First-principles data

| compound | space group | case | theory | remark | E_surf [J m⁻²] |
|---|---|---|---|---|---|
| BeK₂Rb₂As₂(112̄0) slab | R3̄m | t_film = 8.5 Å | HSE | - | 0.31 |
| SrLa2Ag | P4mm | (110) surface, 5.3 Å film | HSE | doubtful: it includes the strain energy of another functional's geometry | 0.54 |
| ZnPd₂Ba₆(112̄0) slab | P3̄1m | t_film = 15.7 Å | HISS | doubtful: it includes the strain energy of another functional's geometry | 0.44 |
| Cu₂Ac₂O₅(110) slab | C2/m | t_film = 7.8 Å | GGA-PBEsol | - | 0.92 |